First-principles data

At the HSE06 level, the (11-20) face of trigonal CdHgSSe (space group P3m1, no. 156) (6.4 Å thick) shows an electron affinity (EA) of 3.97 eV.
According to HISS, the (001) face of tetragonal Ra2GeO4 (space group I4/mmm, no. 139) (13.3 Å thick) has an electron affinity (EA) of 0.60 eV.
According to PBEsol, the (110) face of chalcopyrite LiAlTe2 (6.7 Å thick) has an electron affinity (EA) of 3.83 eV.
At the HISS level, the (100) face of orthorhombic Mg2Cd3Te5 (space group Imm2, no. 44) (4.6 Å thick) shows an electron affinity (EA) of 3.00 eV.
At the HISS+SOC level, a (100) film of K2CdGeSe4 (about 8 Å thick (on the ordered crystal's own axes), with S for the outermost Se) shows an electron affinity (EA) of 3.48 eV.
At the HSE06 level, the (11-20) face of rhombohedral Ba2PI (space group R-3m, no. 166) (11.7 Å thick) shows an electron affinity (EA) of 1.71 eV.
At the LDA level, the (100) face of tetragonal AgBiSTe (space group P4/nmm, no. 129) (9.4 Å thick) shows an electron affinity (EA) of 4.96 eV.
According to TM, the (100) face of triclinic ZnTiO3 (space group P-1, no. 2) (9.9 Å thick) has an electron affinity (EA) of 3.08 eV.
At the rVV10 level, a two-dimensional structure of orthorhombic InGaSe3 (space group Cmc21, no. 36) (1-layer-thick film) shows an electron affinity (EA) of 5.15 eV.
At the HISS level, a two-dimensional structure of PtSSe shows an electron affinity (EA) of 4.31 eV.
At the HSE06 level, the (11-20) surface of Cu2FeAlO4 (space group P-3m1) (4.2 Å film) (remark: doubtful: the result may owe much to the strain of another method's geometry) shows an electron affinity (EA) of 4.18 eV.
At the HISS level, the (11-20) face of trigonal KMnVF6 (space group P312, no. 149) (10.9 Å thick) shows an electron affinity (EA) of 2.98 eV.
At the PBEsol level, the (11-20) surface of KClF2 (space group R-3m) (13.0 Å film) shows an electron affinity (EA) of 3.26 eV.
According to r2SCAN+D4, a two-dimensional structure of monoclinic AlPS4 (space group C2/m, no. 12) (1-layer-thick film) has an electron affinity (EA) of 3.79 eV.
At the BLYP level, the (010) surface of Sr3SSe2 (space group Immm) (6.1 Å film) shows an electron affinity (EA) of 1.67 eV.
At the HSE12 level, a sheet of Sb6S4Te5 (remark: doubtful) shows an electron affinity (EA) of 4.21 eV.
At the HISS+SOC level, the (010) face of monoclinic Ga3AlN2As2 (space group Cm, no. 8) (8.9 Å thick) (remark: doubtful: this k-mesh is coarse for a metal) shows an electron affinity (EA) of 3.94 eV.
At the r2SCAN+rVV10 level, the (101) face of tetragonal HfGeO4 (space group I41/a, no. 88) (4.4 Å thick) shows an electron affinity (EA) of 3.23 eV.
According to r2SCAN, aluminum substituting for gallium (next to 1 Ga and 3 Se) in a sheet of Ga3TeSeS (substituted fraction x = 1/18) (remark: doubtful) has an electron affinity (EA) of 3.61 eV.
According to r2SCAN, the (001) face of orthorhombic CaO2 (space group Immm, no. 71) (11.4 Å thick) has an electron affinity (EA) of 1.78 eV.
According to r2SCAN, the (100) face of monoclinic Bi2O2Se (space group C2/c, no. 15) (8.3 Å thick) has an electron affinity (EA) of 2.62 eV.
At the HISS level, the (010) face of orthorhombic ScAgSnS3 (space group Cmcm, no. 63) (13.7 Å thick) shows an electron affinity (EA) of 4.02 eV.
At the r2SCAN+D3(BJ)-ATM level, the (010) face of monoclinic NaBi2NbO6 (space group P21/c, no. 14) (6.0 Å thick) shows an electron affinity (EA) of 2.84 eV.
At the HSE06 level, a two-dimensional structure of orthorhombic Ge2SeTe (space group Pmc21, no. 26) (layer count 3) (remark: doubtful: the cells may differ in a second way, such as a distortion that only some of them made, so their differences needn't come from the stated change) shows an electron affinity (EA) of 3.82 eV.